r²SCAN predicts that Ba2O3Pt(110) surface in Immm (outermost layer O, subsurface Ba2PtO2, from the bulk band edges) has an electron affinity of 3.51 eV. r2SCAN+rVV10 predicts that the (100) surface of C14H9CuNO5 in P21 (ending in H (out of C3H3) over H (out of CH), 2 C (out of C3H2), H, CH2 (out of C3H2), N, C, C (out of CH), C3H2 (out of C3H3) and C, from the bulk band edges) has an electron affinity of 2.45 eV. r²SCAN gives the (100) surface of La21Mn8C12Bi7 in Fm-3m (ending in half a plane of C over La5Bi5) a work function of 3.09 eV. r²SCAN predicts that a chemically disordered alloy of Sc0.25Zr0.75Ni2Sn in Fm-3m has a cell volume per atom of 15.3 Å^3/atom.